Computed values

WC gives BaSrO$_{2}$ (Cmmm) (remark: doubtful: it includes the strain energy of another functional's geometry) a mixing enthalpy with respect to P42/mnm BaO and P42/mnm SrO of 6.441 meV atom⁻¹.